First-principles data

r²SCAN+rVV10 run on unsupported (110) nanosheet comprising 8 cationic layers of orthorhombic Pca21-ZrO2, polar axis: c, adsorbed HCl: 1 per face, cell area: 37 Å² (remark: not checked against measurements) finished: projection of the mid-slab polar displacement onto its bulk direction, normalized by the bulk magnitude = 91 %, abs. IP polar displacement, cations vs. anions, film center = 0.263 Å, magnitude of the out-of-plane cation–anion polar displacement at the film center = 0.000 Å
vdW-DF2 run on Br2 adsorbate on a clean RuAl(110) substrate, coverage 1.00 per nm², reacted: split into 2 × Br (on Ru), 1 Br-Br bond opened (remark: the same calculation in r2SCAN+rVV10 missed its lab check) finished: ΔE_ads, reactive, from the gas phase (exothermic < 0) = -3.64 eV